Computed values

r2SCAN + one-dimensional multiphonon theory with HSE06 coupling gives Sr_{Hf} in monoclinic hafnium oxide (net spin 1 μB at charge -1 and 0 μB at charge -2) (remark: one charge is never the lowest (negative U); the host also self-traps holes; from an extrapolated curve; near or past the s-wave limit, so it only shows fast capture; such values missed their lab check badly, and real capture can be far faster) a direct multiphonon hole capture cross-section at 300 K, charge state -2 of 5.6e-15 cm².
HISS + one-dimensional multiphonon theory with HSE06 coupling gives the Hᵢ–V_{N} complex in gallium nitride (GaN) (net spin 1 μB at charge +1 and 0 μB at charge 0) (remark: one charge is never the lowest (negative U); such values missed their lab check badly, and real capture can be far faster) a direct multiphonon hole capture cross-section at 300 K, charge state 0 of 2.3e-20 cm².
HISS + one-dimensional multiphonon theory with HSE06 coupling predicts that B on Si's site next to interstitial H in β-Si3N4 (P63/m) (net spin 1 μB at charge -1 and 0 μB at charge -2, in a metastable form at charge -2) (remark: one charge is never the lowest (negative U); it has rearranged away from the named sites; the pair isn't bound at some charges; one vibration describes it poorly; from an extrapolated curve; other routes probably dominate; depends on where the coupling is taken; such values missed their lab check badly, and real capture can be far faster) has a direct multiphonon hole capture cross-section at 300 K, charge state -2 of 1.6e-16 cm².
HSE06 + one-dimensional multiphonon theory predicts that the V_{O}–Sn_{Ga} complex in IGZO (InGaZnO₄) (P2/m) (with its cations ordered, on the O site with 2 Ga + 2 Zn neighbours at a mean 1.99 Å, net spin 0 μB at charge +3 and 1 μB at charge +2, in a metastable form at charge +3) (remark: one charge is never the lowest (negative U); the pair isn't bound at some charges; from an extrapolated curve; near or past the s-wave limit, so it only shows fast capture; such values missed their lab check badly, and real capture can be far faster) has a direct MPE electron capture cross section at 300 K (initial charge +3) of 4.5e-13 cm², a direct MPE electron capture cross section at 150 K (initial charge +3) of 2.8e-13 cm², a direct MPE electron capture cross section at 450 K (initial charge +3) of 5.9e-13 cm², an electron trapping coefficient at 300 K via direct multiphonon emission, trap charge state +3 prior to capture of 1.1e-05 cm³/s and an Ea of the electron capture cross section around 300 K, defect initially in charge state +3 of 0.02 eV.
DD-r2SCAN + one-dimensional multiphonon theory with HSE06 coupling gives the Hᵢ–N_{C} complex in 4H-silicon carbide (on the quasi-cubic site of C, net spin 1 μB at charge +1 and 0 μB at charge 0) (remark: one charge is never the lowest (negative U); such values missed their lab check badly, and real capture can be far faster) a direct multiphonon hole capture cross-section at 300 K, charge state 0 of 5.9e-15 cm².
HISS + one-dimensional multiphonon theory with HSE06 coupling gives Sb on Si's site next to Se on Si's site in diamond cubic Si (Fd-3m) (net spin 0 μB at charge +1 and 1 μB at charge 0) (remark: it has rearranged away from the named sites; from an extrapolated curve; such values missed their lab check badly, and real capture can be far faster) a direct MPE electron capture cross section at 300 K (initial charge +1) of 2.7e-14 cm².